With r2SCAN0, we obtain for Zn4AlGa3P4O4 (No. 1) (remark: doubtful: it includes the strain energy of another functional's geometry) an energy of mixing from ZnGaPO and ZnAlPO in the Pca21 structure of 0.291 meV/atom.